When a nitrogen dopant on an oxygen site (NO) in 1T-Li₂MnO₂ (8.33% N) is calculated with PBEsol, the total spin moment ms of the cell is 29 μ_B. We ran r2SCAN on a phosphorus dopant on a sulfur site (PS) (site 2 of 3) in a sheet of ordered MoS₁.₅Se₀.₅ (8.33% P) and found that its out-of-plane distance between the outermost atoms is 3.260 angstrom, its average bond length at the dopant site (3 nearest neighbors) is 2.382 angstrom and its change in the in-plane area per atom is 0.949 %. We ran r2SCAN on a neutral N interstitial in A15 Nb3Sn (space group Pm-3n) (32-atom cell, Sn-rich) (remark: doubtful: it includes the strain energy of another functional's geometry) and found that its formation energy E_f is -0.80 eV. When a Si₅CGe₄(100) slab (space group #44) (3.7 Å film) is calculated with PBEsol, the mean nearest-neighbour (NN) spacing is 2.144 angstrom, the z_max − z_min of the slab's atomic positions is 2.751 angstrom and the shortest interatomic contact is 1.802 angstrom. We ran MACE-MPA-0 (machine-learned potential) on InGa3PAs2Sb (space group Pm) and found that its formation energy is -0.22 eV/atom. We ran rev-vdW-DF2 on a bismuth dopant on a sulfur site (BiS) (next to 3 Mo) in NbMoS₄ (space group #187) (6.25% Bi) and found that its DOS within ~0.4 eV of EF is 0.486 states/eV per atom. We ran r2SCAN on neutral cadmium on the tellurium site (CdTe) in sphalerite-type CdTe (32-atom cell) and found that its average outward relaxation of the first-neighbor shell around the defect is 0.005 angstrom and its maximum displacement of a host atom from its unrelaxed position is 0.012 angstrom. When ordered Sn₀.₂₅Si₀.₇₅ (space group #156) is calculated with optB88-vdW, the mean atomic volume is 24.0 Å^3/atom. When an ordered GaP₀.₅As₀.₅(110) slab (space group #26) (10.3 Å film) is calculated with HSE06@PBE, the CBM depth below vacuum is 3.58 eV. When a nanosheet of LaTe₃ (space group #63) (2 layers) is calculated with PBE+D3(BJ), the cleaving energy is 0.57 J m-2. When NiAsSe₃ (space group #12) is calculated with LDA (VWN), the DOS within ~0.4 eV of EF is 0.585 states/eV per atom. When tetragonal SnF₂ is calculated with LDA, the calculated band gap is 3.07 eV. When GaAs (cubic, F-43m) is measured, the density is 5307 kg/m³ (single crystal). When GaAs (space group #119) is calculated with PBEsol, the density is 5.287 g/cm³, the mean nearest-neighbour (NN) spacing is 2.453 angstrom and the avg. distance from As to its 4 NNs is 2.453 angstrom. We ran PBEsol on a rutile-type IrO₂(100) slab (6.7 Å film) and found that its electron work function is 6.26 eV. We ran PET-OMAD-S (machine-learned potential) on Cs2Au2Br3Cl3 (space group Fmm2) (remark: without LO-TO splitting) and found that its maximum zone-center phonon frequency (no LO-TO splitting) is 319 cm^-1. When neutral aluminum on the tantalum site (AlTa) in HfTaAlC (space group #164) (32-atom cell, from the pure elements) is calculated with TPSS (remark: doubtful: it includes the strain energy of another functional's geometry), the formation energy E_f is 1.85 eV. We ran PBEsol on a neutral zinc-site vacancy (VZn) in ZnAg₃ (space group #194) (24-atom cell) (remark: doubtful) and found that its DOS within ~0.4 eV of EF is 0.309 states/eV per atom. We ran PET-OMAD-S (machine-learned potential) on Hg₄Zn₂Se₂STe₃ (space group #6) and found that its maximum zone-centre phonon frequency ω_max of the modelled cell is 278.0 cm^-1 and its energy relative to the composition-weighted average of Hg₄Zn₂Se₃Te₃ and Hg₄Zn₂S₃Te₃ in their Pm forms is 0.135 meV per atom. Experiment gives Sb (R-3m) a work function of 4.55 eV (polycrystal, preferred literature value). When a rhombohedral Sb(0001) slab (space group #166) (14.7 Å film) is calculated with PBEsol, the electron work function is 4.33 eV. When the (110) surface of NbP (space group I41md) (8.2 Å film) is calculated with LAK, the ionization energy is 3.95 eV. When the (001) surface of B20 MnSi (space group P213) (6.7 Å film) is calculated with BLYP (remark: doubtful: it includes the strain energy of another functional's geometry), the surface energy γ is 1.42 J m-2. We ran PBE on KNaNiF6 (space group F-43m) (remark: doubtful: the cell and its end members may not have kept one structure) and found that its energy relative to the composition-weighted average of K₂NiF₆ and Na₂NiF₆ in their Fm3̄m forms is 11.07 meV per atom. When P4Te3 (space group R-3m) is calculated with PBE+D3(BJ), the unit-cell parameter a is 3.800 angstrom and the unit-cell parameter c is 35.92 angstrom. We ran PBEsol on a NaLaO₂(001) slab (space group #141) (5.7 Å film) and found that its surface energy γ is 0.52 J m-2.